DFT results

Pd2IrSiTe2 in Pnma by r²SCAN => bulk modulus 117 GPa
NaAlS2 in R-3m, (10-14) surface plane by r²SCAN => ionisation energy 5.57 eV
Lu6Y4Te15 in C2/m by r2SCAN+D4 => modulus of rigidity (G) 24 GPa, tensile modulus 59 GPa
FeIr(BO3)2 in R-3 by r2SCAN+U => site magnetic moment (max.) 4.02 Bohr magnetons, μ_0M 0.00 T, min(E_non-FM) − E_FM -4 meV per magnetic atom